YCI (C2/m)
functional: r2SCAN+rVV10
current spin polarization (I_maj − I_min)/(I_maj + I_min): 0.0 %